Simulation summary

Crystal  Space group  System  Theory  Remark  Substitution energy E_sub [eV]
orthorhombic FeCu2GeSe4  Fmm2  gallium on the germanium site (Ga_Ge), 1/4 substitution  r2SCAN  -  -0.85
hexagonal In3Hf5  P63/mcm  tungsten on the hafnium site (W_Hf) (8-fold site), 1/20 substitution  HSE06  doubtful: it includes the strain energy of another functional's geometry  0.85
In3AlAs2Sb2  Pmm2  Sn substituting for As (next to 4 In), 1 in 8  r2SCAN+SOC  doubtful: it includes the strain energy of another functional's geometry  1.35
hexagonal Zr5Ge4  P63/mcm  tantalum on the zirconium site (Ta_Zr) (7-fold site), 1/20 substitution  vdW-DF3-opt2  doubtful: it includes the strain energy of another functional's geometry  1.13
zircon-type ZrSiO4  -  gallium on the silicon site (Ga_Si), 1/6 substitution  r2SCAN+rVV10  -  6.37
Ti4VC2N3  R3m  O substituting for N (site 3 of 3), 1 in 12  LDA  doubtful: it includes the strain energy of another functional's geometry  -1.77
BaSi2  R-3m  As substituting for Si (site 2 of 2), 1 in 16  PBEsol  -  -0.13
monoclinic ordered Sn0.2Ge0.8  Cm  bismuth on the tin site (Bi_Sn) (site 1 of 2), 1/6 substitution  HSE06  -  1.12
monoclinic Mo3TaGe7Si  Pm  manganese on the molybdenum site (Mn_Mo) (next to 9 Ge), 1/6 substitution  r2SCAN  -  1.27
orthorhombic Rb2GeAs2  Ibam  sulfur on the arsenic site (S_As), 1/12 substitution  PBEsol  doubtful: it relaxed to a cell whose proportions differ from the given one's by over 8%  -0.53
anti-CdI2-type dititanium oxide  -  lead on the titanium site (Pb_Ti), 1/18 substitution  AM05  doubtful: it includes the strain energy of another functional's geometry  3.41
ikunolite (Bi4S3)  -  phosphorus on the sulfur site (P_S) (6-fold site), 1/12 substitution  r2SCAN+D3(BJ)  -  1.05
tetragonal CoCaSb2  P4/nmm  manganese on the cobalt site (Mn_Co), 1/8 substitution  PBEsol  -  0.56
tetragonal Sc2Sr2BaO6  I4/mmm  calcium on the strontium site (Ca_Sr), 1/6 substitution  PBEsol  -  0.20
HgTe  F-43m  Ge substituting for Hg, 1 in 16  r2SCAN+rVV10  -  1.09
orthorhombic Ga2AgPtSr  Cmme  cadmium on the silver site (Cd_Ag), 1/6 substitution  HSE06  doubtful: it includes the strain energy of another functional's geometry  -0.14